{"compound": "Hf2Ge(211)/RbYS2(0001)", "method": "r²SCAN+rVV10", "shortest nearest-neighbour distance across the interface [Å]": 3.78, "interfacial dipole energy [eV]": 2.34}
{"compound": "niobium diselenide (0001)/lead polonide (111)", "method": "r²SCAN+rVV10", "shortest nearest-neighbour distance across the interface [Å]": 3.03, "interfacial dipole energy [eV]": 1.45}
{"compound": "LuMg(110)/Sr3GeO(100)", "method": "r²SCAN+rVV10", "shortest nearest-neighbour distance across the interface [Å]": 2.85, "interfacial dipole energy [eV]": 1.82}
{"compound": "LaNi2(100)/magnesium sulfide (100)", "method": "r²SCAN+rVV10", "shortest nearest-neighbour distance across the interface [Å]": 2.51, "interfacial dipole energy [eV]": 0.289}
{"compound": "Ti2AlN(0001)/CaMg2As2(0001)", "method": "r²SCAN+rVV10", "shortest nearest-neighbour distance across the interface [Å]": 2.69, "interfacial dipole energy [eV]": 2.52}
{"compound": "Fm-3m Co2FeGa(110) on Pnma GdScO3(001)", "method": "r²SCAN+rVV10", "shortest nearest-neighbour distance across the interface [Å]": 1.92, "interfacial dipole energy [eV]": 1.23}
{"compound": "hafnium(10-10)/magnesium tungstate (010)", "method": "r²SCAN+rVV10", "shortest nearest-neighbour distance across the interface [Å]": 2.07, "interfacial dipole energy [eV]": 0.319}
{"compound": "dysprosium(0001)/ruthenium diarsenide (001)", "method": "r²SCAN+rVV10", "shortest nearest-neighbour distance across the interface [Å]": 2.69, "interfacial dipole energy [eV]": -1.41}
{"compound": "aluminum(111)/strontium metavanadate (001)", "method": "r²SCAN+rVV10", "shortest nearest-neighbour distance across the interface [Å]": 1.78, "interfacial dipole energy [eV]": -0.522}
{"compound": "beryllium(0001)/silica(101) (P4_12_12)", "method": "r²SCAN+rVV10", "shortest nearest-neighbour distance across the interface [Å]": 1.64, "interfacial dipole energy [eV]": -1.39}
{"compound": "NdHg(110)/potassium fluoride (100), fit 2", "method": "r²SCAN+rVV10", "shortest nearest-neighbour distance across the interface [Å]": 2.50, "interfacial dipole energy [eV]": 3.25}
{"compound": "Nb2AlC(0001)/chromia(0001)", "method": "r²SCAN+rVV10", "shortest nearest-neighbour distance across the interface [Å]": 2.20, "interfacial dipole energy [eV]": 2.12}